Within DFT (PBEsol), In2S2Te (I41md) is found to have a low-frequency dielectric constant of 9.
Within r2SCAN-L, NiCu2Pt (P4/mmm) is found to have a formation energy from the elements of -0.1 eV/atom.